First-principles data

Within PW91, ordered Hf0.2Zr0.4Ti0.4N (space group C2/m) is found to have an electronic density of states near the Fermi level (within about 0.4 eV) of 0.374 states/eV per atom.
Within r²SCAN, the (11-20) face of hexagonal Ag2O (space group P-3m1) (7.7 Å film) is found to have a mean nearest-neighbor separation of 2.261 angstrom, a film thickness (nucleus to nucleus) of 6.428 angstrom and a closest atom–atom distance of 2.225 angstrom.